Simulation summary

[DFT-LDA] Ti₅Pd (P4/mmm), uniaxially strained by +0.8% along [001]: average DOS within approximately ±0.2 eV of the Fermi level = 1.287 states/eV per atom
[WC] bcc Fe, uniaxial ε_[111] = -2.4%, ε_⊥ = 0: net magnetization = 2.04 μB per atom [observed: unstrained Fe (Im-3m): saturation moment per atom 2.22 μB (from saturation magnetisation)]
[DFT-LDA] YFeB (P4/nmm), P = 4 GPa (remark: doubtful): atomic volume = 14.1 Å³/atom
[r2SCAN+rVV10] Nb5Al2C2N (R-3m) (remark: doubtful: it includes the strain energy of another functional's geometry): enthalpy of formation = -0.75 eV/atom
[HSE06 hybrid DFT] HgCd₇S₆Se₂ (P3m1): computed band-gap energy = 1.46 eV
[vdW-DF2] ordered AlAs₀.₈Sb₀.₂ (I-4): c13 = 36.13 GPa, c33 = 87.44 GPa, c44 = 46.07 GPa, Poisson's ratio ν_H in the Hill approximation = 0.221, Vickers hardness (empirical model) = 5.498 GPa, longitudinal wave velocity of the polycrystalline aggregate = 5.370 km s⁻¹
[PET-OMat-S (machine-learned potential)] TaNbCo₄Mo₂ (P-4m2), +0.5% biaxial strain parallel to (001): strain energy = 0.347 meV/atom, avg. in-plane stress (+ = tension) = 0.823 GPa
[GGA-PBEsol] Y₃NiZn₂Al₃ (P-62m), uniaxial ε_[0001] = +2%, ε_⊥ = 0: average DOS within approximately ±0.2 eV of the Fermi level = 0.720 states/eV per atom, strain energy = 2.080 meV/atom, longitudinal stress in uniaxial tension (+) or compression (−) = 2.064 GPa
[GGA-PBEsol] Fe₂Pt (C2/m), P = 9 GPa: lattice constant a = 8.854 Å, b lattice parameter = 2.738 Å, c lattice constant = 6.514 Å, mass per unit volume = 13.79 g/cc, mean NN distance = 2.457 Å, minimum first-shell distance around Fe = 2.393 Å
[rSCAN] SnS (P2₁/m), biaxially strained by +2% in the (001) plane, cell otherwise fixed: effective mass of electrons = 0.23 m₀ [observed: unstrained SnS (orthorhombic, Pnma): electron mass 0.45 m_e (density-of-states)]
[v2-sregTM] C10H15N3O8 (P1): computed smallest direct gap = 4.478 eV
[GGA-PBEsol] W₃BC₃ (Imm2), in the V₃BC₃ lattice: average DOS within approximately ±0.2 eV of the Fermi level = 0.412 states/eV per atom
[GGA-PBEsol] Zn₈S₆TeSe (Pm): enthalpy of formation = -0.72 eV/atom
[GGA-PBEsol] FeGe2 (P4/mmm), spins alternating (001) planes: net magnetization = 0.00 μB per atom
[r2SCAN meta-GGA] MoCo4Pt (F-43m), +2% biaxial strain in the (001) plane (remark: doubtful): computed band-gap energy = 0.00 eV
[GGA-PBEsol] AgAu₂Al₃In (Amm2): atomic volume = 17.6 Å³/atom